First-principles data

PBEsol gives a (110)-oriented surface of L21 AlFeCo2 (6.0 Å film) a WF of 4.9 eV.
r2SCAN predicts that a neutral nickel vacancy (V(Ni)) in L12 Ni3Pt (32-atom cell) has a DOS within ~0.4 eV of EF of 1.133 states/eV per atom, a spin polarization near the Fermi level of -71.38 %, a net spin magnetic moment per cell of 22.97 μ_B and a largest on-site spin moment of 1.046 μ_B.
PBEsol gives a zinc substitutional on cobalt (Zn(Co)) in Al3Ni2Co (P-3m1, #164) (1 in 6) a substitutional energy of 1.1 eV.
MACE-MPA-0 (machine-learned potential) predicts that NiCoFe2 (P4/mmm, #123) has a heat of formation of 0.0 eV/atom.
PBE predicts that the (11-20) surface of LuScO3 (P3m1) (5.1 Å film) (remark: doubtful: it includes the strain energy of another functional's geometry) has a surface formation energy of 1.4 J m⁻².
SCAN gives a free-standing 2D crystal of BiSbSeTe2 (remark: doubtful) an IP of 5.9 eV.
PBE gives MnNiP (Pnma) a DOS within ~0.4 eV of EF of 0.584 states/eV per atom, a spin polarization near the Fermi level of -43.85 % and a largest on-site spin moment of 2.343 μ_B.
PET-OMAD-S (machine-learned potential) predicts that a sheet of Ta2Nb2Se3STe4 has an enthalpy of mixing from the two-dimensional end members TaNbSe2Te2 and TaNbS2Te2 of the same structure type of -0.051 meV atom⁻¹.